Simulation summary

Co2YP2 [P4/nmm] was studied in DFT-r2SCAN, where its calculated density equals 6.497 g/cm3, its average nearest-neighbor distance equals 2.385 angstrom, its length of lattice vector a equals 3.912 angstrom, its cell parameter along the c axis equals 8.975 angstrom and its average distance from the Co site to the atoms in its nearest-neighbour shell equals 2.250 angstrom.
Within DFT-HSE06, ordered Sn0.75Si0.25O2 [I-42m] is found to have a calculated density of 6.779 g/cm3, an average nearest-neighbor distance of 1.868 angstrom, a length of lattice vector a of 4.871 angstrom, a cell parameter along the c axis of 10.57 angstrom and an average distance from the Sn site to the atoms in its nearest-neighbour shell of 2.087 angstrom.
In2Ta3S6 [R32] was studied in DFT-PBEsol, where its calculated density equals 7.135 g/cm3, its average nearest-neighbor distance equals 2.560 angstrom, its length of lattice vector a equals 5.734 angstrom, its cell parameter along the c axis equals 23.66 angstrom and its average of the 3 shortest interatomic distances from the S site equals 2.463 angstrom.
PdBaP2 [Cmcm] was studied in DFT-r2SCAN, where its calculated density equals 5.970 g/cm3, its average nearest-neighbor distance equals 2.643 angstrom, its length of lattice vector a equals 4.651 angstrom, its lattice parameter b equals 16.82 angstrom, its cell parameter along the c axis equals 4.349 angstrom and its average distance from the P site to the atoms in its nearest-neighbour shell equals 2.491 angstrom.
Within DFT-r2SCAN, Ni2SbPO8 [Imm2] is found to have a calculated density of 5.861 g/cm3, an average nearest-neighbor distance of 1.784 angstrom, a length of lattice vector a of 6.233 angstrom, a lattice parameter b of 6.302 angstrom, a cell parameter along the c axis of 5.744 angstrom and an average of the 6 shortest interatomic distances from the P site of 1.736 angstrom.
Within DFT-PBEsol, AuRhMn [P4/nmm] is found to have a calculated density of 13.39 g/cm3, an average nearest-neighbor distance of 2.637 angstrom, a length of lattice vector a of 2.814 angstrom, a cell parameter along the c axis of 11.11 angstrom and an average of the 12 shortest interatomic distances from the Mn site of 2.715 angstrom.
Within DFT-r2SCAN, ZnCdCs4Ge2 [C2/m] is found to have a calculated density of 4.405 g/cm3, an average nearest-neighbor distance of 3.162 angstrom, a length of lattice vector a of 8.161 angstrom, a lattice parameter b of 11.69 angstrom, a cell parameter along the c axis of 6.757 angstrom and a β (conventional cell) of 90.42 degrees.
Within DFT-PBEsol, C4H7I2NTe2 [Cc] is found to have a calculated density of 3.615 g/cm3, an average nearest-neighbor distance of 1.487 angstrom, a length of lattice vector a of 17.41 angstrom, a lattice parameter b of 6.262 angstrom, a cell parameter along the c axis of 12.83 angstrom and a β (conventional cell) of 130.6 degrees.
Within DFT-PBEsol, SnCdNa2SSe3 [Cm] is found to have a calculated density of 3.884 g/cm3, an average nearest-neighbor distance of 2.556 angstrom, a length of lattice vector a of 8.217 angstrom, a lattice parameter b of 8.349 angstrom, a cell parameter along the c axis of 7.867 angstrom and a β (conventional cell) of 120.1 degrees.
Within DFT-PBEsol, Ga4Fe3Mn [P4/mmm] is found to have a calculated density of 8.778 g/cm3, an average nearest-neighbor distance of 2.471 angstrom, a length of lattice vector a of 2.860 angstrom, a cell parameter along the c axis of 11.59 angstrom and an average distance from the Ga site to the atoms in its nearest-neighbour shell of 2.636 angstrom.
Within DFT-HSE06, Be2ZnS3 [Cc] is found to have a calculated density of 3.115 g/cm3, an average nearest-neighbor distance of 2.134 angstrom, a length of lattice vector a of 6.157 angstrom, a lattice parameter b of 10.71 angstrom, a cell parameter along the c axis of 6.140 angstrom and a β (conventional cell) of 109.0 degrees.
Within DFT-r2SCAN, CoNa2F6 [Fm-3m] is found to have a calculated density of 3.292 g/cm3, an average nearest-neighbor distance of 2.028 angstrom, a length of lattice vector a of 7.616 angstrom and an average of the 12 shortest interatomic distances from the Na site of 2.693 angstrom.
Within DFT-HSE06, Cu2BeGeS4 [Ama2] is found to have a calculated density of 4.012 g/cm3, an average nearest-neighbor distance of 2.178 angstrom, a length of lattice vector a of 7.404 angstrom, a lattice parameter b of 7.404 angstrom and a cell parameter along the c axis of 10.18 angstrom.
Within DFT-PBEsol, In3Fe2 [P-3m1] is found to have a calculated density of 8.295 g/cm3, an average nearest-neighbor distance of 2.576 angstrom, a length of lattice vector a of 4.439 angstrom, a cell parameter along the c axis of 5.352 angstrom and an average distance from the In site to the atoms in its nearest-neighbour shell of 2.893 angstrom.
B2 TiAl [Pm-3m] was studied in DFT-PBEsol, where its calculated density equals 3.953 g/cm3, its average nearest-neighbor distance equals 2.733 angstrom, its length of lattice vector a equals 3.156 angstrom and its average of the 8 shortest interatomic distances from the Al site equals 2.733 angstrom. Experiment gives TiAl (P4/mmm) a density of 3.8 g/cm³.
Within DFT-r2SCAN, Pt4Ti3Mg [R-3m] is found to have a calculated density of 12.26 g/cm3, an average nearest-neighbor distance of 2.632 angstrom, a length of lattice vector a of 4.471 angstrom, a cell parameter along the c axis of 22.26 angstrom and an average of the 14 shortest interatomic distances from the Pt site of 2.947 angstrom.
Within DFT-PBEsol, Y4Eu4Ba [I4/mmm] is found to have a calculated density of 5.854 g/cm3, an average nearest-neighbor distance of 3.592 angstrom, a length of lattice vector a of 10.97 angstrom, a cell parameter along the c axis of 5.186 angstrom and an average of the 12 shortest interatomic distances from the Eu site of 3.649 angstrom.
Within DFT-r2SCAN, HfTa3O8 [Cmmm] is found to have a calculated density of 11.34 g/cm3 and an average nearest-neighbor distance of 2.149 angstrom.
GaFeZr2C [P4/mmm] was studied in DFT-r2SCAN (remark: not the ground state), where its calculated density equals 6.725 g/cm3, its average nearest-neighbor distance equals 2.265 angstrom, its length of lattice vector a equals 4.562 angstrom, its cell parameter along the c axis equals 3.796 angstrom and its average of the 2 shortest interatomic distances from the Zr site equals 2.281 angstrom.
Within DFT-r2SCAN, CrMn2Ir [Fm-3m] (remark: doubtful: the run may have ended in a false, metastable or unconverged electronic or spin state) is found to have a calculated density of 10.09 g/cm3, an average nearest-neighbor distance of 2.665 angstrom, a length of lattice vector a of 6.155 angstrom and an average of the 8 shortest interatomic distances from the Ir site of 2.665 angstrom.
ZnFeMnMo [F-43m] (-4.5% biaxial strain in the (001) plane) was studied in DFT-PBEsol, where its calculated density equals 9.177 g/cm3, its average nearest-neighbor distance equals 2.533 angstrom, its shortest bond length from Mn to its first coordination sphere equals 2.533 angstrom, its longest center-to-vertex distance in the Mn coordination polyhedron equals 2.533 angstrom and its lattice strain Δd/d0 of the (001) planes equals 11.30 %.
Rb2PbCl4 [C2/m] was studied in DFT-r2SCAN, where its calculated density equals 3.806 g/cm3, its average nearest-neighbor distance equals 3.015 angstrom, its length of lattice vector a equals 13.07 angstrom, its lattice parameter b equals 4.361 angstrom, its cell parameter along the c axis equals 8.847 angstrom and its β (conventional cell) equals 115.9 degrees.
Within r²SCAN+rVV10, C12H4Br4Se2S4 [P-1] is found to have a calculated density of 2.986 g/cm3, an average nearest-neighbor distance of 1.462 angstrom, a length of lattice vector a of 7.250 angstrom, a lattice parameter b of 8.209 angstrom, a cell parameter along the c axis of 8.536 angstrom and an average distance from the Br site to the atoms in its nearest-neighbour shell of 1.900 angstrom.
Ni3Te4 [R-3m] was studied in r²SCAN+rVV10, where its calculated density equals 7.768 g/cm3, its average nearest-neighbor distance equals 2.514 angstrom, its length of lattice vector a equals 3.827 angstrom, its cell parameter along the c axis equals 34.70 angstrom and its average of the 3 shortest interatomic distances from the Te site equals 2.527 angstrom.
Within DFT-r2SCAN, tungsten diarsenide (WAs2) [Pa-3] is found to have a calculated density of 9.356 g/cm3, an average nearest-neighbor distance of 2.568 angstrom, a length of lattice vector a of 6.188 angstrom and a closest interatomic contact involving tungsten of 2.568 angstrom.
ZrNaPO5 [C2/c] was studied in DFT-r2SCAN, where its calculated density equals 3.654 g/cm3, its average nearest-neighbor distance equals 1.736 angstrom, its length of lattice vector a equals 6.934 angstrom, its lattice parameter b equals 8.739 angstrom, its cell parameter along the c axis equals 7.463 angstrom and its β (conventional cell) equals 115.2 degrees.
Within DFT-r2SCAN, IrPd8Fe2 [C2/m] is found to have a calculated density of 12.00 g/cm3, an average nearest-neighbor distance of 2.645 angstrom, a length of lattice vector a of 13.88 angstrom, a lattice parameter b of 3.901 angstrom, a cell parameter along the c axis of 6.183 angstrom and a β (conventional cell) of 107.2 degrees.
Within DFT-r2SCAN, Ga6RuBa [P4/mmm] is found to have a calculated density of 6.804 g/cm3, an average nearest-neighbor distance of 2.663 angstrom, a length of lattice vector a of 4.393 angstrom, a cell parameter along the c axis of 8.306 angstrom and an average of the 8 shortest interatomic distances from the Ru site of 2.570 angstrom.
ordered Hf0.5Zr0.5O2 [Pmmn] was studied in DFT-r2SCAN, where its calculated density equals 8.307 g/cm3, its average nearest-neighbor distance equals 2.064 angstrom, its length of lattice vector a equals 3.581 angstrom, its lattice parameter b equals 3.582 angstrom, its cell parameter along the c axis equals 10.40 angstrom and its average of the 4 shortest interatomic distances from the Zr site equals 2.070 angstrom.
Within rev-vdW-DF2, VHf3Se7Te [P3m1] is found to have a calculated density of 7.196 g/cm3, an average nearest-neighbor distance of 2.648 angstrom, a length of lattice vector a of 3.692 angstrom, a cell parameter along the c axis of 24.76 angstrom and an average of the 6 shortest interatomic distances from the V site of 2.637 angstrom.
VZrPtTe6 [Cm] was studied in r²SCAN+rVV10 (remark: doubtful), where its calculated density equals 7.193 g/cm3, its length of lattice vector a equals 14.52 angstrom, its lattice parameter b equals 3.920 angstrom, its cell parameter along the c axis equals 9.570 angstrom and its β (conventional cell) equals 110.8 degrees.
MnNb3 [P4/nmm] was studied in DFT-r2SCAN (remark: not the ground state), where its calculated density equals 8.056 g/cm3, its average nearest-neighbor distance equals 2.800 angstrom, its length of lattice vector a equals 3.292 angstrom, its cell parameter along the c axis equals 12.69 angstrom and its average of the 14 shortest interatomic distances from the Mn site equals 2.947 angstrom.